Relaxed structures from a DFT study of S on Te's site at the Te core of the 30° Shockley partial in CdTe (F-43m)

They can include metastable forms and reference structures, such as a clean host or a free molecule. Learned potentials proposed many of the starting structures, and made any amorphous part.

The defect in the dipole's cell (Cd288STe287), relaxed in r2SCAN:
576
Lattice="24.8616 -22.7179 1.0841 23.4425 22.7179 -1.3517 0 0 18.5481" pbc="T T T"
Cd 33.176 11.876 -0.664
Te 30.518 10.885 -0.552
Cd 17.086 11.755 -0.554
Te 17.122 14.62 -0.552
Te 19.815 7.057 -0.49
Te 27.886 7.086 -0.456
Cd 22.489 8.001 -0.45
Cd 30.54 8.061 -0.53
Te 22.482 10.847 -0.49
Cd 25.159 11.804 -0.491
Te 25.18 14.643 -0.466
Cd 19.815 15.555 -0.473
Cd 27.859 15.618 -0.509
Cd 27.953 4.254 -0.36
Te 19.882 18.408 -0.39
Te 27.94 18.449 -0.436
Cd 22.581 19.37 -0.371
Te 30.876 -0.51 -0.132
Cd 25.513 0.464 -0.138
Cd 33.484 0.519 -0.133
Cd 17.449 0.374 -0.044
Cd 31.097 -3.351 0.107
Cd 22.984 -3.317 0.053
Te 36.62 -4.211 0.203
Te 17.759 -8.034 0.345
Cd 36.599 -7.099 0.322
Cd 15.03 -3.251 0.353
Cd 12.424 -7.073 0.617
Te 12.382 -4.282 0.604
Cd 39.33 -3.384 0.607
Te 9.741 -8.032 0.725
Cd 7.197 -3.289 0.81
Te 7.25 -0.456 0.95
Te 39.59 -0.502 0.911
Te 47.585 -0.501 0.856
Cd 44.941 0.469 0.918
Cd 4.613 0.492 1.079
Te 4.881 3.326 1.322
Cd 7.609 4.234 1.326
Cd 39.948 4.392 1.32
Te 7.659 7.092 1.437
Te 39.92 7.194 1.4
Cd 37.231 0.763 1.57
Te 13.124 3.178 1.62
Te 37.249 3.518 1.636
Cd 10.373 7.974 1.555
Cd 34.535 8.134 1.627
Te 34.531 10.942 1.642
Cd 13.07 11.782 1.641
Te 15.764 7.036 1.735
Cd 15.781 4.169 1.787
Te 31.899 7.115 1.786
Cd 18.443 7.975 1.82
Te 18.445 10.835 1.772
Te 26.504 10.864 1.828
Cd 21.127 11.776 1.826
Cd 29.173 11.833 1.771
Te 21.159 14.627 1.845
Te 29.184 14.661 1.804
Te 21.267 3.3 1.938
Cd 31.933 4.295 1.868
Te 23.859 7.078 1.876
Cd 26.526 8.029 1.86
Cd 23.844 15.583 1.856
Te 23.916 18.425 1.935
Cd 26.61 19.397 1.891
Cd 13.608 0.307 1.997
Te 29.308 3.291 1.966
Cd 23.93 4.239 1.97
Te 26.871 -0.494 2.19
Te 34.868 -0.502 2.198
Cd 21.51 0.472 2.177
Cd 29.518 0.465 2.172
Te 18.875 -0.487 2.266
Cd 24.403 -18.446 2.441
Te 24.365 -4.256 2.376
Te 32.492 -4.269 2.441
Cd 27.036 -3.329 2.37
Te 21.714 -19.42 2.515
Te 24.471 -15.609 2.529
Cd 27.161 -14.661 2.501
Te 27.176 -11.817 2.525
Cd 29.866 -10.892 2.539
Te 21.776 -8.025 2.54
Te 29.851 -8.041 2.495
Cd 24.449 -7.09 2.484
Cd 32.538 -7.133 2.55
Cd 35.182 -3.373 2.485
Cd 18.999 -3.311 2.452
Cd 19.172 -14.614 2.622
Te 35.246 -11.872 2.621
Cd 21.818 -10.853 2.567
Te 16.36 -4.284 2.634
Te 19.14 -11.797 2.665
Te 37.946 -8.057 2.655
Cd 16.417 -7.092 2.673
Cd 13.77 -10.845 2.846
Cd 40.644 -7.159 2.849
Te 13.75 -8.035 2.918
Te 40.7 -4.289 2.924
Cd 43.417 -3.367 3.016
Cd 11.136 -3.286 2.982
Cd 8.416 -7.082 3.052
Te 8.453 -4.264 3.137
Te 43.588 -0.515 3.226
Cd 40.98 0.524 3.236
Te 11.196 -0.484 3.317
Cd 8.588 0.527 3.255
Te 3.274 -0.478 3.391
Cd 0.626 0.477 3.447
Te 41.178 3.329 3.625
Te 8.954 3.337 3.661
Cd 38.588 8.126 3.74
Cd 11.721 4.175 3.867
Te 11.703 7.043 3.897
Te 35.901 7.216 3.936
Cd 35.853 4.422 3.969
Te 14.409 10.828 3.974
Cd 33.18 11.875 3.97
Te 17.213 3.281 4.149
Cd 14.4 7.951 4.05
Cd 30.541 8.063 4.107
Te 22.48 10.851 4.149
Te 30.52 10.887 4.084
Cd 17.093 11.763 4.088
Cd 25.156 11.805 4.148
Te 17.127 14.627 4.087
Cd 27.857 15.613 4.13
Te 33.284 3.32 4.194
Cd 19.881 4.222 4.246
Te 19.817 7.07 4.153
Te 27.886 7.087 4.18
Cd 22.493 8.007 4.191
Te 25.177 14.643 4.173
Cd 19.821 15.559 4.165
Te 19.892 18.411 4.246
Te 27.912 18.445 4.21
Te 25.303 3.296 4.3
Cd 27.954 4.256 4.277
Cd 22.596 19.37 4.265
Te 14.909 -0.505 4.506
Te 22.872 -0.483 4.505
Te 30.873 -0.51 4.507
Cd 25.52 0.468 4.499
Cd 33.482 0.515 4.506
Cd 17.529 0.472 4.588
Cd 28.416 -18.449 4.729
Te 28.412 -4.266 4.701
Cd 31.091 -3.351 4.742
Cd 23.017 -3.314 4.699
Te 25.715 -19.406 4.753
Cd 20.427 -18.432 4.841
Te 28.493 -15.604 4.815
Cd 31.196 -14.683 4.844
Cd 25.83 -10.874 4.842
Te 25.803 -8.034 4.806
Cd 28.483 -7.111 4.806
Te 20.361 -4.26 4.772
Te 36.619 -4.212 4.84
Te 20.467 -15.604 4.933
Cd 23.15 -14.647 4.852
Te 23.148 -11.812 4.884
Te 31.215 -11.827 4.86
Cd 33.916 -10.925 4.942
Te 33.915 -8.052 4.877
Cd 20.43 -7.083 4.867
Cd 17.8 -10.856 4.995
Te 17.767 -8.041 4.986
Cd 36.598 -7.101 4.958
Cd 15.02 -3.284 4.956
Te 15.118 -11.781 5.155
Cd 39.33 -3.385 5.243
Cd 12.416 -7.072 5.254
Te 12.381 -4.268 5.337
Te 9.739 -8.031 5.367
Cd 7.155 -3.289 5.471
Te 39.59 -0.503 5.546
Te 47.588 -0.501 5.492
Te 7.255 -0.456 5.581
Cd 44.943 0.468 5.553
Cd 4.617 0.496 5.719
Cd 12.494 0.295 5.824
Te 4.884 3.329 5.96
Cd 7.613 4.243 5.991
Cd 39.95 4.391 5.964
Te 7.662 7.098 6.086
Te 39.922 7.194 6.053
Cd 37.231 0.763 6.203
Te 13.034 3.163 6.184
Cd 10.384 7.953 6.238
Te 37.25 3.518 6.276
Cd 34.535 8.135 6.264
Te 34.533 10.943 6.279
Cd 13.065 11.787 6.281
Cd 15.743 4.07 6.443
Te 15.74 6.969 6.376
Te 31.899 7.116 6.422
Te 18.436 10.813 6.411
Cd 29.173 11.831 6.408
Te 29.181 14.658 6.442
Cd 31.932 4.296 6.506
Te 23.862 7.078 6.514
Cd 18.408 7.948 6.462
Cd 26.529 8.029 6.499
Te 26.505 10.864 6.465
Cd 21.116 11.765 6.467
Te 21.155 14.618 6.483
Cd 23.84 15.579 6.496
Te 21.272 3.298 6.58
Te 29.308 3.291 6.604
Cd 23.934 4.239 6.609
Te 23.915 18.422 6.58
Cd 26.611 19.394 6.55
Te 26.871 -0.493 6.83
Te 34.869 -0.501 6.836
Cd 21.517 0.468 6.811
Cd 29.517 0.466 6.812
Te 18.882 -0.481 6.898
Te 24.371 -4.256 7.029
Cd 27.042 -3.329 7.014
Te 21.714 -19.42 7.149
Cd 24.402 -18.446 7.076
Cd 27.16 -14.66 7.134
Te 29.85 -8.04 7.129
Cd 24.451 -7.09 7.124
Te 32.491 -4.267 7.075
Cd 35.182 -3.373 7.121
Cd 18.985 -3.309 7.078
Te 24.471 -15.609 7.162
Te 27.175 -11.817 7.158
Cd 21.82 -10.853 7.21
Cd 29.865 -10.892 7.173
Te 21.779 -8.025 7.188
Cd 32.537 -7.13 7.181
Cd 19.173 -14.613 7.263
Te 35.248 -11.886 7.271
Te 19.142 -11.796 7.31
Te 37.945 -8.055 7.293
Cd 16.42 -7.08 7.303
Te 16.349 -4.276 7.269
Cd 13.77 -10.838 7.488
Cd 40.643 -7.158 7.486
Te 13.752 -8.029 7.556
Te 40.7 -4.288 7.56
Cd 43.417 -3.367 7.648
Cd 8.412 -7.083 7.699
Cd 11.095 -3.224 7.693
Te 8.437 -4.267 7.785
Te 43.589 -0.516 7.861
Cd 8.646 0.421 7.899
Cd 40.98 0.519 7.871
Te 3.275 -0.479 8.028
Cd 0.627 0.477 8.084
Te 11.237 -0.487 8.156
Te 8.93 3.275 8.309
Te 41.182 3.323 8.263
Cd 38.583 8.149 8.385
Cd 11.703 4.02 8.527
Cd 35.855 4.429 8.607
Te 11.71 6.94 8.55
Te 35.902 7.224 8.575
Te 14.402 10.811 8.607
Cd 33.178 11.877 8.605
Cd 14.379 7.933 8.674
Cd 30.541 8.062 8.744
Te 30.52 10.886 8.722
Cd 17.085 11.753 8.722
Te 17.122 14.618 8.723
Te 17.196 3.224 8.793
Te 33.286 3.325 8.833
Te 19.811 7.054 8.785
Te 27.887 7.086 8.819
Cd 22.486 7.999 8.825
Te 22.48 10.845 8.786
Cd 25.157 11.802 8.786
Te 25.179 14.642 8.811
Cd 19.815 15.553 8.801
Cd 27.857 15.616 8.768
Te 25.303 3.294 8.94
Cd 19.847 4.201 8.874
Cd 27.953 4.255 8.915
Te 19.882 18.407 8.882
Te 27.935 18.447 8.861
Cd 22.581 19.37 8.899
Te 14.861 -0.572 8.971
Te 22.865 -0.484 9.147
Te 30.876 -0.509 9.144
Cd 25.515 0.465 9.138
Cd 33.485 0.519 9.143
Cd 17.44 0.369 9.224
Te 28.42 -4.267 9.341
Cd 22.995 -3.316 9.341
Te 25.713 -19.406 9.389
Cd 28.413 -18.449 9.364
Te 25.808 -8.036 9.444
Cd 28.487 -7.112 9.444
Te 20.332 -4.249 9.419
Cd 31.098 -3.351 9.381
Cd 20.43 -18.434 9.477
Te 28.487 -15.604 9.451
Cd 23.155 -14.65 9.488
Cd 31.186 -14.676 9.483
Te 23.155 -11.817 9.521
Te 31.212 -11.821 9.497
Cd 25.836 -10.875 9.479
Te 33.913 -8.04 9.512
Cd 20.424 -7.072 9.507
Te 36.619 -4.21 9.476
Te 20.471 -15.606 9.57
Cd 33.909 -10.908 9.571
Cd 17.795 -10.848 9.635
Te 17.761 -8.032 9.623
Cd 36.599 -7.098 9.596
Cd 15.041 -3.262 9.639
Te 15.108 -11.756 9.811
Cd 12.425 -7.066 9.895
Cd 39.33 -3.384 9.879
Te 9.744 -8.03 10.006
Te 12.392 -4.274 10.022
Cd 7.19 -3.288 10.143
Te 47.586 -0.501 10.127
Te 7.238 -0.456 10.236
Te 39.59 -0.503 10.184
Cd 44.942 0.468 10.19
Cd 4.602 0.493 10.363
Te 4.874 3.327 10.6
Cd 7.6 4.239 10.615
Cd 39.951 4.388 10.597
Te 7.656 7.095 10.718
Te 39.926 7.19 10.682
Cd 37.232 0.763 10.841
Cd 10.372 7.972 10.827
Te 13.11 3.149 10.893
Te 37.251 3.518 10.912
Cd 34.538 8.147 10.904
Te 34.534 10.957 10.918
Cd 13.068 11.78 10.915
Te 15.758 7.018 11.01
Te 18.441 10.825 11.047
Cd 29.178 11.832 11.048
Cd 15.766 4.147 11.063
Cd 31.934 4.303 11.143
Te 31.903 7.124 11.061
Cd 18.435 7.965 11.096
Cd 26.526 8.029 11.136
Te 26.508 10.864 11.103
Cd 21.122 11.77 11.102
Te 21.154 14.621 11.119
Te 29.186 14.661 11.08
Cd 23.839 15.579 11.131
Te 21.261 3.294 11.211
Te 29.311 3.295 11.241
Cd 23.924 4.236 11.245
Te 23.858 7.076 11.15
Te 23.902 18.421 11.212
Cd 26.591 19.397 11.174
Cd 13.564 0.267 11.263
Cd 29.52 0.469 11.447
Te 18.866 -0.494 11.536
Te 26.874 -0.492 11.466
Te 34.869 -0.501 11.473
Cd 21.502 0.466 11.45
Cd 27.043 -3.327 11.648
Cd 24.404 -18.446 11.715
Te 24.374 -4.257 11.66
Te 32.494 -4.268 11.715
Cd 18.965 -3.316 11.748
Te 21.715 -19.421 11.788
Te 24.473 -15.609 11.802
Cd 27.162 -14.661 11.775
Te 27.177 -11.817 11.798
Cd 21.823 -10.855 11.842
Cd 29.867 -10.893 11.815
Te 21.781 -8.028 11.818
Te 29.852 -8.041 11.769
Cd 24.453 -7.091 11.76
Cd 32.539 -7.132 11.824
Cd 35.183 -3.373 11.759
Cd 19.176 -14.614 11.897
Te 35.245 -11.874 11.895
Te 19.146 -11.797 11.941
Te 37.945 -8.059 11.929
Cd 16.413 -7.086 11.943
Te 16.32 -4.282 11.954
Cd 13.76 -10.795 12.147
Cd 40.642 -7.16 12.123
Te 13.734 -7.98 12.231
Te 40.698 -4.29 12.197
Cd 8.412 -7.08 12.335
Cd 43.415 -3.368 12.287
Te 8.498 -4.265 12.449
Cd 11.217 -3.353 12.475
Te 43.589 -0.517 12.498
Cd 8.59 0.494 12.543
Cd 40.98 0.519 12.509
Te 11.191 -0.534 12.645
Te 3.264 -0.479 12.671
Cd 0.618 0.478 12.723
Te 8.955 3.312 12.934
Te 41.181 3.324 12.899
Cd 38.587 8.135 13.014
Cd 11.714 4.168 13.133
Cd 35.855 4.427 13.243
Te 11.701 7.036 13.169
Te 35.903 7.222 13.21
Te 14.407 10.822 13.248
Cd 33.21 11.929 13.244
Cd 14.397 7.945 13.322
Te 17.197 3.242 13.422
Te 19.809 7.052 13.427
Cd 30.551 8.087 13.38
Te 22.476 10.842 13.423
Te 30.549 10.914 13.358
Cd 17.09 11.759 13.361
Cd 25.153 11.799 13.422
Te 17.124 14.623 13.361
Te 25.173 14.638 13.446
Cd 19.817 15.556 13.439
Cd 27.852 15.608 13.404
Te 33.286 3.324 13.468
Cd 19.861 4.2 13.518
Te 27.898 7.098 13.454
Cd 22.484 7.996 13.464
Te 19.883 18.408 13.521
Te 27.899 18.439 13.486
Cd 22.583 19.371 13.539
Te 25.306 3.3 13.573
Cd 27.957 4.265 13.55
Te 14.881 -0.574 13.772
Te 22.871 -0.483 13.777
Te 30.875 -0.508 13.781
Cd 25.519 0.471 13.772
Cd 33.485 0.519 13.78
Cd 17.496 0.423 13.859
Te 25.713 -19.406 14.029
Cd 28.414 -18.448 14.008
Te 20.354 -4.263 14.05
Te 28.418 -4.265 13.978
Cd 23.01 -3.313 13.974
Cd 31.096 -3.349 14.017
Cd 20.429 -18.433 14.114
Te 28.491 -15.604 14.091
Cd 31.196 -14.686 14.127
Cd 23.154 -14.649 14.125
Te 31.215 -11.829 14.137
Cd 25.834 -10.875 14.116
Te 25.806 -8.035 14.081
Cd 20.428 -7.087 14.141
Cd 28.485 -7.11 14.081
Te 36.619 -4.213 14.113
Te 20.471 -15.606 14.207
Te 23.153 -11.815 14.158
Cd 33.915 -10.926 14.215
Te 33.915 -8.053 14.151
Cd 36.597 -7.102 14.231
Cd 17.806 -10.852 14.269
Te 17.765 -8.039 14.259
Cd 14.821 -3.359 14.25
Te 15.121 -11.771 14.429
Cd 12.42 -6.843 14.527
Cd 39.329 -3.385 14.517
Te 9.788 -7.969 14.641
S 12.409 -4.284 14.574
Cd 7.14 -3.306 14.753
Te 39.59 -0.504 14.82
Te 47.583 -0.501 14.768
Cd 44.939 0.468 14.828
Te 7.238 -0.47 14.861
Cd 4.608 0.498 14.996
Cd 12.527 0.335 15.109
Te 4.888 3.328 15.236
Cd 39.951 4.388 15.235
Cd 7.626 4.221 15.271
Te 39.926 7.19 15.318
Te 7.664 7.08 15.362
Cd 37.232 0.763 15.482
Te 13.039 3.18 15.459
Te 37.251 3.518 15.548
Cd 10.381 7.95 15.509
Cd 34.537 8.146 15.535
Te 15.741 6.967 15.649
Te 34.532 10.956 15.553
Cd 13.064 11.785 15.553
Cd 15.755 4.07 15.719
Te 31.901 7.124 15.695
Cd 18.41 7.946 15.734
Te 18.435 10.811 15.683
Te 26.508 10.864 15.737
Cd 21.115 11.763 15.739
Cd 29.178 11.83 15.679
Te 29.183 14.657 15.714
Cd 31.933 4.303 15.778
Te 23.862 7.076 15.786
Cd 26.529 8.029 15.77
Te 21.153 14.616 15.757
Cd 23.837 15.576 15.769
Cd 26.593 19.394 15.819
Te 21.269 3.293 15.851
Te 29.309 3.295 15.876
Cd 23.931 4.237 15.881
Te 23.903 18.419 15.852
Te 26.871 -0.491 16.103
Te 34.87 -0.502 16.11
Cd 21.511 0.463 16.082
Cd 29.518 0.469 16.084
Te 18.874 -0.485 16.17
Te 24.374 -4.257 16.299
Te 32.493 -4.267 16.35
Cd 18.929 -3.313 16.325
Cd 27.043 -3.326 16.287
Te 21.712 -19.421 16.425
Cd 24.4 -18.445 16.352
Te 24.47 -15.609 16.438
Cd 27.16 -14.66 16.41
Te 27.176 -11.817 16.435
Cd 29.865 -10.891 16.449
Te 29.851 -8.039 16.404
Cd 24.452 -7.091 16.397
Cd 35.184 -3.373 16.396
Cd 19.176 -14.614 16.535
Te 35.247 -11.889 16.544
Cd 21.824 -10.855 16.483
Te 21.781 -8.028 16.46
Cd 32.538 -7.13 16.455
Te 16.286 -4.283 16.513
Te 19.146 -11.798 16.581
Te 37.944 -8.056 16.567
Cd 16.413 -7.086 16.578
Cd 13.755 -10.791 16.734
Cd 11.211 -3.32 16.694
Te 13.725 -7.977 16.786
Cd 40.642 -7.158 16.76
Te 40.697 -4.289 16.835
Cd 43.414 -3.368 16.925
Cd 8.406 -7.077 16.963
Te 8.502 -4.268 17.021
Te 43.588 -0.516 17.137
Cd 40.979 0.519 17.147
Cd 8.682 0.379 17.158
Te 3.268 -0.48 17.303
Te 11.251 -0.609 17.365
Cd 0.622 0.479 17.36
Te 41.181 3.323 17.537
Te 8.951 3.241 17.583
Cd 38.582 8.15 17.643
Cd 11.709 4.033 17.805
Te 11.711 6.948 17.824
Te 35.901 7.223 17.844
Cd 35.854 4.428 17.878
Cd 14.382 7.936 17.946
Te 14.402 10.814 17.88
Te 17.204 3.229 18.07
Te 33.285 3.324 18.103
Cd 19.855 4.205 18.148
Te 14.867 -0.556 18.245
Te 25.302 3.294 18.211
Te 22.862 -0.484 18.418
Cd 28.414 -18.45 18.638
Te 28.419 -4.266 18.614
Te 25.713 -19.405 18.664
Te 28.487 -15.604 18.726
Te 25.807 -8.035 18.718
Cd 28.486 -7.111 18.718
Te 20.319 -4.249 18.656
Cd 20.429 -18.434 18.752
Te 20.47 -15.606 18.845
Cd 23.154 -14.65 18.764
Cd 31.187 -14.679 18.754
Te 23.154 -11.816 18.797
Te 31.213 -11.823 18.771
Cd 25.835 -10.875 18.754
Cd 33.909 -10.909 18.845
Te 33.913 -8.041 18.786
Cd 20.421 -7.071 18.774
Cd 17.795 -10.85 18.903
Te 15.105 -11.755 19.043
